Computed values

Task: estimate the GGA-PBEsol result for Hf2TiSiO8 (I-4m2).
Answer: min. optical phonon freq. at Γ (imag. as negative) 112.4 1/cm, orientationally averaged electronic relative permittivity εr,∞ 4.508, polarization-averaged long-wavelength refractive index 2.123 and birefringence Δn (ne − no) 0.155

Task: estimate the GGA-PBEsol result for K2Na3Br5 (I4/mmm) (on the lattice of K2Na3Cl5).
Answer: min. optical phonon freq. at Γ (imag. as negative) 23.35 1/cm, orientationally averaged electronic relative permittivity εr,∞ 2.994, polarization-averaged long-wavelength refractive index 1.730 and birefringence Δn (ne − no) -0.007

Task: estimate the MACE-MPA-0 (machine-learned potential) result for Sc2O2Se (#139).
Answer: min. optical phonon freq. at Γ (imag. as negative) 21.50 1/cm

Task: estimate the SevenNet-l3i5 (machine-learned potential) result for TiWN2 (#25).
Answer: min. optical phonon freq. at Γ (imag. as negative) 112.2 1/cm

Q: What does PBE+D3(BJ) give for Ag2Pb3 (P-3m1)?
A: The min. optical phonon freq. at Γ (imag. as negative) is 42.53 1/cm.

Q: What does r2SCAN+D3(BJ)-ATM give for CaCl2 (#166)?
A: The min. optical phonon freq. at Γ (imag. as negative) is 169.3 1/cm, the orientationally averaged electronic relative permittivity εr,∞ is 2.674, the polarization-averaged long-wavelength refractive index is 1.635 and the birefringence Δn (ne − no) is -0.067.
Experimentally, CaCl2 (Pnnm) has a refractive index of 1.52 (at 589 nm, 298 K).

Q: What does MACE-MPA-0 (machine-learned potential) give for In4Ga2P3As3 (#8)?
A: The min. optical phonon freq. at Γ (imag. as negative) is 48.66 1/cm.

Task: estimate the GGA-PBEsol result for SrAlSn (#194).
Answer: min. optical phonon freq. at Γ (imag. as negative) 44.02 1/cm

Task: estimate the MACE-MPA-0+D3(BJ) (machine-learned potential) result for an atomically thin sheet of SnPtSe2S2 (+1.5% in-plane biaxial strain).
Answer: min. optical phonon freq. at Γ (imag. as negative) 82.65 1/cm

Task: estimate the MACE-MPA-0 (machine-learned potential) result for HfZrMoN3 (#44).
Answer: min. optical phonon freq. at Γ (imag. as negative) 71.18 1/cm

Q: What does PBE+D3(BJ) give for Ga2SbAs (#156)?
A: The min. optical phonon freq. at Γ (imag. as negative) is 39.37 1/cm.

Task: estimate the PBE+D3(BJ) result for WMoS4 (#187) (external pressure of 0.5 GPa).
Answer: min. optical phonon freq. at Γ (imag. as negative) 34.51 1/cm and orientationally averaged electronic relative permittivity εr,∞ 12.32

Task: estimate the rev-vdW-DF2 result for HfTe2 (#164) (+1% isotropic strain within the (0001) plane).
Answer: min. optical phonon freq. at Γ (imag. as negative) 88.32 1/cm

Task: estimate the GGA-PBE result for an atomically thin sheet of VS2.
Answer: min. optical phonon freq. at Γ (imag. as negative) 198.0 1/cm

Task: estimate the GGA-PBE result for HfGeO4 (#115).
Answer: min. optical phonon freq. at Γ (imag. as negative) 80.61 1/cm

Q: What does PET-OMAD-S (machine-learned potential) give for ThCr2Si2-type LaPd2As2 (+1% isotropic strain within the (001) plane)?
A: The min. optical phonon freq. at Γ (imag. as negative) is 27.29 1/cm.

Task: estimate the GFN1-xTB (tight binding) result for CoNiSi4 (#123).
Answer: min. optical phonon freq. at Γ (imag. as negative) -36.03 1/cm

Q: What does GGA-PBEsol give for CsCl-type AlRu (uniaxial [111] strain of -3%, laterally clamped)?
A: The min. optical phonon freq. at Γ (imag. as negative) is 326.7 1/cm.

Q: What does GGA-PBEsol give for CdCoO2 (#115) (remark: not the ground state)?
A: The min. optical phonon freq. at Γ (imag. as negative) is 89.93 1/cm.

Task: estimate the GGA-PBEsol result for w-BN (#186).
Answer: min. optical phonon freq. at Γ (imag. as negative) 469.6 1/cm, orientationally averaged electronic relative permittivity εr,∞ 4.578 and polarization-averaged long-wavelength refractive index 2.139
Experiment gives BN (cubic, F-43m) a refractive index of 2.12. Experiment gives BN (zincblende, F-43m) an electronic permittivity of 4.5.

Q: What does rigid-ion Morse (force field) give for SnSiO4 (#65)?
A: The min. optical phonon freq. at Γ (imag. as negative) is -217.2 1/cm.

Task: estimate the GGA-PBE result for CsCl-type CoSi (#221) (+1.2% isotropic strain within the (111) plane).
Answer: min. optical phonon freq. at Γ (imag. as negative) 237.5 1/cm

Q: What does SevenNet-l3i5 (machine-learned potential) give for rutile SnO2 (P42/mnm)?
A: The min. optical phonon freq. at Γ (imag. as negative) is 111.9 1/cm.

Q: What does GGA-PBE give for antiperovskite Sc3AlC?
A: The min. optical phonon freq. at Γ (imag. as negative) is 183.8 1/cm.

Q: What does LDA give for cristobalite-type BAsO4 (#82)?
A: The min. optical phonon freq. at Γ (imag. as negative) is 213.9 1/cm.

Task: estimate the MACE-MPA-0 (machine-learned potential) result for NaLiTa2S6 (R3).
Answer: min. optical phonon freq. at Γ (imag. as negative) 61.70 1/cm

Q: What does PET-MAD-S 1.6 (machine-learned potential) give for TaWAl6 (P4/mmm)?
A: The min. optical phonon freq. at Γ (imag. as negative) is 100.1 1/cm.

Q: What does GGA-PBE give for AlVC2 (#160)?
A: The min. optical phonon freq. at Γ (imag. as negative) is 206.3 1/cm.

Q: What does GGA-PBEsol give for NbP (#109) (+0.75% isotropic strain within the (001) plane)?
A: The min. optical phonon freq. at Γ (imag. as negative) is 179.4 1/cm.

Task: estimate the MACE-MPA-0 (machine-learned potential) result for CdZn3O4 (P3m1) (on the lattice of MgZn3O4).
Answer: min. optical phonon freq. at Γ (imag. as negative) 34.89 1/cm

Task: estimate the GGA-PBE result for HfC (#156) (remark: doubtful).
Answer: min. optical phonon freq. at Γ (imag. as negative) -177.2 1/cm

Q: What does MACE-MPA-0 (machine-learned potential) give for L10 PtPd (#123) (-1.5% isotropic strain within the (001) plane)?
A: The min. optical phonon freq. at Γ (imag. as negative) is 123.3 1/cm.